First-principles data

compound	symmetry	method	result
NdCu4Al8	I4/mmm	r2SCAN meta-GGA	interband ε2 (0.5 eV) 84; interband ε2 (0.75 eV) 76; interband ε2 (1 eV) 47; interband ε2 (1.25 eV) 47; interband ε2 (1.5 eV) 37; interband ε2 (2 eV) 31
UNiZn	P$\bar{6}$2m, No. 189	r2SCAN meta-GGA	electrons per atom (filled shells, U 6d) 3.3; band centre from the Fermi level (filled shells, U 6d) -2.55 eV; electrons per atom (filled shells, U 5f) 2.9; band centre from the Fermi level (filled shells, U 5f) -0.78 eV; electrons per atom (filled shells, Ni 3d) 8.8; band centre from the Fermi level (filled shells, Ni 3d) -2.34 eV
TaRu$_3$	R$\bar{3}$m, No. 166	r2SCAN meta-GGA	states at the Fermi level per eV per atom of its element (Ta 5d) 0.55; states at the Fermi level per eV per atom of its element (Ru 4d) 1.13
HfTaIr$_2$	P4/mmm, No. 123	r2SCAN meta-GGA	formation energy -0.76 eV/atom